Calculated properties

K2Ag2BaCl6 in C2/m by HSE06 hybrid DFT => calculated smallest valence-to-conduction band separation at the same k-point 4.56 eV, calculated band gap with SOC 4.42 eV
Sr2PdMoO6 in C2/m by r2SCAN meta-GGA => hydrostatic pressure coefficient of the energy gap 6.1 meV/GPa, calculated dE_g/d ln V -0.72 eV, calculated volume deformation potential of the minimum direct band gap -1.40 eV, bulk modulus 117 GPa